Sn2In3Cu3Pt2Hf5 in R3m, no. 160 / r2SCAN+rVV10 / formation energy -0.6 eV per atom